Computed values

## m-HfO₂, mercury on the hafnium site, spin magnetic moments of 1 and 0 μB in charge states -3 and -4, respectively, metastable in charge state -4
hybrid DFT (HSE06) results
remark: one charge is never the lowest (negative U); the host also self-traps holes; such energies were too low in their lab check
vertical luminescence energy for valence-band hole capture, initial defect charge -4: 3.05 eV